## gallium nitride in P63mc, periodically ordered alloy containing 1 In_Ga per 2 Ga lattice sites, wurtzite structure, neutral GaInN2 cell of symmetry P3m1, In fills whole (0001) planes, in shear on (10-10) along [-12-10], other stresses relaxed
DFT-r2SCAN results
normal strain ε_n across the shear plane at γ = 21%: 2.8 %
normal strain ε_n across the shear plane at γ = 24.5%: 3.4 %
normal strain ε_n across the shear plane at γ = 28%: 3.9 %
normal strain ε_n across the shear plane at γ = 31.5%: 4.3 %

## lithium tantalate in R3c, LiNbO3-type structure, in shear on (01-12) along [0-111], other stresses relaxed
DFT-r2SCAN results
normal strain ε_n across the shear plane at γ = 1.4%: 0.0 %
normal strain ε_n across the shear plane at γ = 3.5%: -0.1 %
normal strain ε_n across the shear plane at γ = 7%: 0.0 %
normal strain ε_n across the shear plane at γ = 10.5%: 0.2 %
normal strain ε_n across the shear plane at γ = 14%: 1.0 %
normal strain ε_n across the shear plane at γ = 17.5%: 2.9 %

## Ir in Fm-3m, under a constant hydrostatic pressure of 4 GPa, in shear on (111) along [11-2], other stresses relaxed, stress and strain counted from the hydrostatic state
DFT-r2SCAN results
normal strain ε_n across the shear plane at γ = 1.4%: 0.0 %
normal strain ε_n across the shear plane at γ = 3.5%: 0.1 %
normal strain ε_n across the shear plane at γ = 7%: 0.4 %
normal strain ε_n across the shear plane at γ = 10.5%: 0.8 %